DFT results

| compound | space group | case | functional | remark | heat of formation [eV per atom] |
|---|---|---|---|---|---|
| La3AgN3 | P4/mmm | - | MACE-MPA-0 (machine-learned potential) | - | -1.11 |
| BeAg₂SiS₄ | P1, no. 1 | - | MS1 | doubtful: it includes the strain energy of another functional's geometry | -0.53 |
| Pb2AsP | Amm2 | - | BEEF-vdW | doubtful: it includes the strain energy of another functional's geometry | 0.16 |
| TaRhCu₄ | F4̄3m, no. 216 | - | optB88-vdW | - | -0.13 |
| Cd₃Y₃AgCuZn | P6̄, no. 174 | - | HSE06 hybrid DFT | doubtful: it includes the strain energy of another functional's geometry | -0.37 |
| Nb₂Pt₃ | Immm, no. 71 | - | DFT-LDA | doubtful: it includes the strain energy of another functional's geometry | -0.69 |
| Ni₂CuGa | P4/mmm, no. 123 | - | HSE06 hybrid DFT | doubtful: it includes the strain energy of another functional's geometry | -0.27 |
| Tl₂MgBr₂Cl₂ | I4/mmm, no. 139 | - | DFT (PBEsol) | - | -1.32 |
| RbKNaSb | P63mc | - | r2SCAN meta-GGA | - | -0.57 |
| Ca₄Cu₈SiGeAs₆ | I4̄2m, no. 121 | - | r2SCAN meta-GGA | - | -0.56 |
| CdHgV₂O₆ | P1, no. 1 | P1 order with 50% unlike pairs | HSE06 hybrid DFT | doubtful: it includes the strain energy of another functional's geometry | -1.91 |
| Cs₂CuNiCl₆ | P3̄m1, no. 164 | - | DFT (PBEsol) | doubtful: the cell isn't fully relaxed | -1.22 |
| NiGe | P2₁3, no. 198 | - | RPA@r2SCAN | - | -0.08 |
| Ti6AgAu | Pm-3 | - | r2SCAN meta-GGA | - | -0.19 |
| Pb₂CoPO₆ | Fm3̄m, no. 225 | - | MS-B86bl | - | -1.06 |
| RuIr₄Si₅ | Cmmm, no. 65 | - | DFT (PBEsol) | - | -0.47 |